{"compound": "gaseous CoCp", "system": "name: (cyclopentadienyl)cobalt", "method": "ωB97M-V//ωB97X-D3(BJ)", "remark": "not checked against measurements; a structure keeps a stray imaginary mode", "electron affinity E(optimized neutral) − E(optimized anion) [eV]": 0.65, "vertical electron detachment energy of the anion [eV]": 0.64}
{"compound": "gaseous ZnMe(NHtBu)", "system": "name: (tert-butylamido)(methyl)zinc", "method": "ωB97M-V//ωB97X-D3(BJ)", "remark": "not checked against measurements; the ion is at best metastable", "electron affinity E(optimized neutral) − E(optimized anion) [eV]": -0.39, "vertical electron detachment energy of the anion [eV]": 0.27}
{"compound": "gaseous Ti(NMe2)(OH)2", "system": "name: (dimethylamido)dihydroxotitanium", "method": "ωB97M-V//ωB97X-D3(BJ)", "remark": "not checked against measurements; a ground state's spin is unsure", "electron affinity E(optimized neutral) − E(optimized anion) [eV]": 0.05, "vertical electron detachment energy of the anion [eV]": 0.60}
{"compound": "gaseous ZnEt(OiPr)", "system": "name: ethyl(isopropoxo)zinc", "method": "PBE0-D3(BJ)//ωB97X-D3(BJ)", "remark": "not checked against measurements; the ion is at best metastable", "electron affinity E(optimized neutral) − E(optimized anion) [eV]": -0.05, "vertical electron detachment energy of the anion [eV]": 0.85}
{"compound": "gaseous TeF6", "system": "name: tellurium hexafluoride", "method": "ωB97M-V//ωB97X-D3(BJ)", "electron affinity E(optimized neutral) − E(optimized anion) [eV]": 3.20}
{"compound": "gaseous H2CN", "system": "name: methaniminyl radical", "method": "PBE0-D3(BJ)//ωB97X-D3(BJ)", "remark": "this method's mean absolute error is over its lab check's limit", "electron affinity E(optimized neutral) − E(optimized anion) [eV]": 0.41}
{"compound": "gaseous InH2(SMe2)", "system": "name: (dimethyl sulfide)dihydridoindium", "method": "ωB97M-V//ωB97X-D3(BJ)", "remark": "not checked against measurements", "electron affinity E(optimized neutral) − E(optimized anion) [eV]": 1.10}
{"compound": "gaseous Ta(NtBu)H2", "system": "name: (tert-butylimido)dihydridotantalum", "method": "ωB97M-V//ωB97X-D3(BJ)", "remark": "not checked against measurements; a ground state's spin is unsure", "electron affinity E(optimized neutral) − E(optimized anion) [eV]": 0.88, "vertical electron detachment energy of the anion [eV]": 1.16}
{"compound": "gaseous GeCl2(NHMe)", "system": "name: dichloro(methylamido)germanium", "method": "ωB97M-V//ωB97X-D3(BJ)", "remark": "not checked against measurements", "electron affinity E(optimized neutral) − E(optimized anion) [eV]": 3.12}
{"compound": "gaseous P(OH)2", "system": "name: dihydroxophosphorus", "method": "PBE0-D3(BJ)//ωB97X-D3(BJ)", "remark": "not checked against measurements; a ground state's spin is unsure", "adiabatic electron affinity (optimised anion fragmented but still loosely held together) [eV]": 0.60, "negative-ion vertical detachment energy (ion made up of loosely held fragments) [eV]": 1.97}
{"compound": "gaseous GeMe2(SiMe3)", "system": "name: dimethyl(trimethylsilyl)germanium", "method": "ωB97M-V//ωB97X-D3(BJ)", "remark": "not checked against measurements", "electron affinity E(optimized neutral) − E(optimized anion) [eV]": 1.37}
{"compound": "gaseous MnS", "system": "name: manganese monosulfide", "method": "r2SCAN-D4//ωB97X-D3(BJ)", "remark": "not checked against measurements; a ground state's spin is unsure", "electron affinity E(optimized neutral) − E(optimized anion) [eV]": 1.71, "vertical electron detachment energy of the anion [eV]": 1.83}
{"compound": "gaseous ZrCpF", "system": "name: (cyclopentadienyl)fluorozirconium", "method": "ωB97M-V//ωB97X-D3(BJ)", "remark": "not checked against measurements; a ground state's spin is unsure", "electron affinity E(optimized neutral) − E(optimized anion) [eV]": 0.48, "vertical electron detachment energy of the anion [eV]": 0.49}
{"compound": "gaseous GaMe3(OH2)", "system": "name: aquatrimethylgallium", "method": "CCSD(T)//ωB97X-D3(BJ)", "remark": "not checked against measurements; the ion is at best metastable; a dipole-bound anion wouldn't show in this basis", "adiabatic electron affinity (optimised anion fragmented but still loosely held together) [eV]": -0.13}
{"compound": "gaseous SeHF", "system": "name: fluorohydridoselenium", "method": "PBE0-D3(BJ)//ωB97X-D3(BJ)", "remark": "this method's mean absolute error is over its lab check's limit", "electron affinity E(optimized neutral) − E(optimized anion) [eV]": 1.20}
{"compound": "gaseous SiF3(OiPr)", "system": "name: trifluoro(isopropoxy)silane", "method": "CCSD(T)//ωB97X-D3(BJ)", "remark": "not checked against measurements; the ion is at best metastable; a dipole-bound anion wouldn't show in this basis", "electron affinity E(optimized neutral) − E(optimized anion) [eV]": -0.82}
{"compound": "gaseous Te(iPr)2", "system": "name: diisopropyltellurium", "method": "PBE0-D3(BJ)//ωB97X-D3(BJ)", "remark": "not checked against measurements; the ion is at best metastable", "adiabatic electron affinity (optimised anion fragmented but still loosely held together) [eV]": -0.04, "negative-ion vertical detachment energy (ion made up of loosely held fragments) [eV]": 1.82}
{"compound": "gaseous C2HF", "system": "name: fluoroacetylene", "method": "PBE0-D3(BJ)//ωB97X-D3(BJ)", "remark": "this method's mean absolute error is over its lab check's limit; the ion is at best metastable", "electron affinity E(optimized neutral) − E(optimized anion) [eV]": -0.17}
{"compound": "gaseous Se(SiH3)2", "system": "name: bis(silyl)selenium", "method": "r2SCAN-D4//ωB97X-D3(BJ)", "remark": "not checked against measurements; the ion is at best metastable", "electron affinity E(optimized neutral) − E(optimized anion) [eV]": 0.20, "vertical electron detachment energy of the anion [eV]": 1.94}
{"compound": "gaseous CN", "system": "name: cyano radical", "method": "ωB97M-V//ωB97X-D3(BJ)", "remark": "may be wrong, to judge by measurements", "electron affinity E(optimized neutral) − E(optimized anion) [eV]": 4.18}
{"compound": "gaseous SeF3", "system": "name: selenium trifluoride", "method": "ωB97M-V//ωB97X-D3(BJ)", "electron affinity E(optimized neutral) − E(optimized anion) [eV]": 3.19}
{"compound": "gaseous AlMe2(OMe)", "system": "name: methoxodimethylaluminium", "method": "CCSD(T)//ωB97X-D3(BJ)", "remark": "not checked against measurements; the ion is at best metastable", "electron affinity E(optimized neutral) − E(optimized anion) [eV]": -0.06, "vertical electron detachment energy of the anion [eV]": 0.71}
{"compound": "gaseous Rh(acac)(cod)", "system": "name: (acetylacetonato)(1,5-cyclooctadiene)rhodium", "method": "r2SCAN-D4//ωB97X-D3(BJ)", "remark": "not checked against measurements; the ion is at best metastable", "electron affinity E(optimized neutral) − E(optimized anion) [eV]": -0.01, "vertical electron detachment energy of the anion [eV]": 0.75}
{"compound": "gaseous CH3CCl2", "method": "ωB97M-V//ωB97X-D3(BJ)", "remark": "not checked against measurements", "electron affinity E(optimized neutral) − E(optimized anion) [eV]": 1.27}
{"compound": "gaseous SeF6", "system": "name: selenium hexafluoride", "method": "CCSD(T)//ωB97X-D3(BJ)", "electron affinity E(optimized neutral) − E(optimized anion) [eV]": 2.81}
{"compound": "gaseous SnCl2(OSiH3)", "system": "name: dichloro(siloxo)tin", "method": "ωB97M-V//ωB97X-D3(BJ)", "remark": "not checked against measurements", "electron affinity E(optimized neutral) − E(optimized anion) [eV]": 4.08}
{"compound": "gaseous Li(allyl)", "system": "name: (allyl)lithium", "method": "CCSD(T)//ωB97X-D3(BJ)", "remark": "not checked against measurements; more diffuse functions might bind the anion more", "electron affinity E(optimized neutral) − E(optimized anion) [eV]": 0.23, "vertical electron detachment energy of the anion [eV]": 0.23}
{"compound": "gaseous Zr(NEtMe)4", "system": "name: tetrakis(ethylmethylamido)zirconium (TEMAZ)", "method": "B2GP-PLYP-D3(BJ)//ωB97X-D3(BJ)", "remark": "not checked against measurements; more diffuse functions might bind the anion more; the ion is at best metastable", "electron affinity E(optimized neutral) − E(optimized anion) [eV]": -0.50, "vertical electron detachment energy of the anion [eV]": 0.02}
{"compound": "gaseous FeH(CO)2", "system": "name: dicarbonylhydridoiron", "method": "ωB97M-V//ωB97X-D3(BJ)", "remark": "not checked against measurements; unsure, as CCSD(T) disagrees; a ground state's spin is unsure; spin-contaminated", "electron affinity E(optimized neutral) − E(optimized anion) [eV]": 1.48}
{"compound": "gaseous NEt", "system": "name: ethylnitrene", "method": "r2SCAN-D4//ωB97X-D3(BJ)", "remark": "this method's mean absolute error is over its lab check's limit", "electron affinity E(optimized neutral) − E(optimized anion) [eV]": 0.29}
{"compound": "gaseous HfMe", "system": "name: methylhafnium", "method": "r2SCAN-D4//ωB97X-D3(BJ)", "remark": "not checked against measurements; more diffuse functions might bind the anion more; the ion is at best metastable", "electron affinity E(optimized neutral) − E(optimized anion) [eV]": 0.29, "vertical electron detachment energy of the anion [eV]": 0.35}
{"compound": "gaseous ZnMe(OtBu)", "system": "name: (tert-butoxo)(methyl)zinc", "method": "ωB97M-V//ωB97X-D3(BJ)", "remark": "not checked against measurements; the ion is at best metastable", "electron affinity E(optimized neutral) − E(optimized anion) [eV]": -0.21, "vertical electron detachment energy of the anion [eV]": 0.79}